Crystal; Space group; Method; Computed band gap [eV]
orthorhombic IrNiZr; Imma, No. 74; GGA-PBEsol; 0.0